Computed values

Pb2HfRuO6 [I4/m, tetragonal] was studied in HSE06 hybrid DFT, where its highest spin moment of any atom equals 1.543 μB. The (11-20) facet of LaAu2In [P6_3/mmc, hexagonal] (film 12.0 angstroms in thickness) was studied in r2SCAN meta-GGA, where its work function Φ equals 3.70 eV. Li4SnPbS4Se2 [Cm] was studied in PBEsol+D3 (remark: doubtful: it includes the strain energy of another functional's geometry), where its ΔH_f equals -0.85 eV per atom. The (0 0 1) facet of perovskite zinc metagermanate [Pnma, orthorhombic] (film 7.5 angstroms in thickness) was studied in r2SCAN meta-GGA, where its ionisation energy equals 7.31 eV. A two-dimensional crystal of Sn5S2Se8 [C2/m, monoclinic] (2-layer) was studied in HSE06+D3, where its avg. NN distance r_NN equals 2.645 angstrom, its separation of the outermost nuclei along the surface normal equals 9.531 angstrom and its mean interlayer spacing ⟨d⟩ equals 6.333 angstrom. Neutral Vac_Se (site 1 of 2) in a sheet of Zr3Se4Te2 (simulation box of 27 atoms) was studied in r2SCAN meta-GGA, where its separation of the outermost nuclei along the surface normal equals 3.819 angstrom, its mean outward relaxation of the nearest neighbours around the defect equals 0.370 angstrom and its largest atomic shift in the host crystal equals 0.378 angstrom. Neutral He_i in PdAg2GaF6 [P-1, triclinic] (30-site supercell, all Δμ = 0 relative to the elemental phases) was studied in HSE06 hybrid DFT (remark: doubtful: it includes the strain energy of another functional's geometry), where its E_form equals 0.67 eV. Within DFT (PBEsol), In substituting for Al in Al [I4/mmm] (1 in 36) is found to have a density of states within about 0.4 eV of the Fermi energy of 0.390 states/eV per atom. Within PET-MAD-S 1.6+D3(BJ) (machine-learned potential), Zr substituting for Ti in TiS3 [P21/m] (1 in 8) is found to have a substitutional energy of -0.99 eV. Within r2SCAN meta-GGA, Li_Ni (site 1 of 4) in CoPdNi4 [Cm, monoclinic] (1 in every 24 substituted) is found to have a lattice parameter a of 10.95 angstrom, a cell parameter along the b axis of 2.550 angstrom, a lattice constant c of 5.040 angstrom, a mean dopant-site bond length (CN = 12) of 2.555 angstrom and a relative variation of the volume per atom of 0.212 %. Within DFT (PBEsol), a neutral Bi vacancy in CsNa2Bi [Pmmn] (32-atom cell) is found to have a density of states within about 0.4 eV of the Fermi energy of 0.229 states/eV per atom. Within DFT (PBEsol), a film, in (11-20) orientation, of K2CuCoH6 (~11 Å thick, indexed on the ordered crystal's axes, outermost H replaced by F) is found to have a computed band-gap energy of 0.85 eV. MgZnSe2 [I-42d, tetragonal] was studied in PET-OMat-S (machine-learned potential), where its G_VRH equals 21.14 GPa, its Young's modulus (Voigt–Reuss–Hill average) equals 55.57 GPa, its elastic tensor component C11 equals 68.17 GPa, its elastic tensor component C12 equals 41.05 GPa, its elastic tensor component C13 equals 41.17 GPa and its elastic tensor component C33 equals 66.62 GPa. Cd_In (site 6 of 6) in In3P2Sb [Cm, monoclinic] (1 in every 18 substituted) was studied in r2SCAN meta-GGA, where its lattice parameter a equals 14.43 angstrom, its cell parameter along the b axis equals 4.251 angstrom, its lattice constant c equals 12.37 angstrom, its mean dopant-site bond length (CN = 4) equals 2.689 angstrom and its relative variation of the volume per atom equals -0.684 %. Within vdW-DF3-opt1, the (1 0 0) facet of Pd2InSb [P2_1/c, monoclinic] (film 7.9 angstroms in thickness) is found to have a computed band-gap energy of 0.00 eV. A two-dimensional crystal of Hf3S2SeTe3 [P31m, trigonal] (2-layer) was studied in r2SCAN+D3(BJ), where its cleavage energy E_cl equals 0.35 J/m². A two-dimensional crystal of Bi2Sb2STe5 [P2/m, monoclinic] (2-layer) was studied in HSE06+D3, where its CBM depth below vacuum equals 4.42 eV. Within optB88-vdW, the (11-20) facet of Hf4C2AsS [P-6m2, hexagonal] (film 6.7 angstroms in thickness) is found to have a density of states within about 0.2 eV of the Fermi energy of 0.395 states/eV per atom. A neutral Rh vacancy (next to 12 Rh) in FeRh4 [I4/mmm] (25-atom cell) was studied in DFT (PBEsol) (remark: not the ground state), where its density of states within about 0.4 eV of the Fermi energy equals 1.357 states/eV per atom, its spin polarisation of the electronic states near the Fermi level equals 3.88 % and its highest spin moment of any atom equals 2.511 μB. Sb_As in Sc5As4S [I4/m, tetragonal] (1 in every 16 substituted) was studied in r2SCAN+SOC, where its density of states within about 0.4 eV of the Fermi energy equals 0.242 states/eV per atom. Within rVV10, a neutral Sb-on-S antisite (next to 1 H) in HSbS2 [P-1] (32-atom cell) (remark: doubtful) is found to have a net spin magnetization integrated over the cell of 0.333 μB and a highest spin moment of any atom of 0.066 μB. Neutral Vac_Hf in Hf3S5Te [P31m, trigonal] (simulation box of 54 atoms) was studied in HSE06+D3(BJ) (remark: doubtful: a hybrid seldom loses a moment, so this one has probably kept a false state from its start), where its computed maximum gap around the Fermi energy equals 1.156 eV, its net spin magnetization integrated over the cell equals 0.000 μB and its highest spin moment of any atom equals 0.504 μB. Neutral Pd_i in CaPd2Au10 [P-1, triclinic] (simulation box of 26 atoms) was studied in HSE06 hybrid DFT, where its density of states within about 0.4 eV of the Fermi energy equals 0.264 states/eV per atom. HfSnS2Se2 [C2, monoclinic] was studied in r2SCANh, where its computed maximum gap around the Fermi energy equals 0.781 eV and its computed gap between the highest occupied and lowest unoccupied levels equals 0.781 eV. Mo_W in WAlO4 [Cmmm, orthorhombic] (1 in every 4 substituted) was studied in N12 (remark: doubtful: it includes the strain energy of another functional's geometry), where its substitutional energy equals 0.32 eV. Within r2SCAN meta-GGA, MnCo2CuN [P2/m, monoclinic] is found to have a density of states within about 0.4 eV of the Fermi energy of 0.553 states/eV per atom, a spin polarisation of the electronic states near the Fermi level of -54.62 % and a highest spin moment of any atom of 3.250 μB. A neutral Hf-on-Cd antisite (site 3 of 3) in Cd3Ga2HfO8 [Cm] (28-atom cell, from the pure elements) was studied in HSE06 hybrid DFT (remark: doubtful), where its E_form equals -3.99 eV. Within DFT-LDA, the (1 1 0) facet of SnAu [Pm-3m, cubic] (film 12.3 angstroms in thickness) is found to have a density of states within about 0.2 eV of the Fermi energy of 0.427 states/eV per atom. Within r2SCAN meta-GGA, Ta3Ag [Pm-3n, cubic] is found to have a ΔH_f of 0.27 eV per atom. Neutral Sn_i in Pb4SnSe4Te [Cm, monoclinic] (30-site supercell, all Δμ = 0 relative to the elemental phases) was studied in SevenNet-l3i5 (machine-learned potential), where its E_form equals 1.63 eV. Within r2SCAN meta-GGA, neutral Vac_Pd (site 2 of 2) in ZrPd6Zn [P4/mmm, tetragonal] (simulation box of 32 atoms) is found to have a density of states within about 0.4 eV of the Fermi energy of 0.527 states/eV per atom. Within r2SCAN meta-GGA, Ca2CuAl3 [P6_3/mmc, hexagonal] is found to have a cell volume per atom of 20.0 Å³/atom.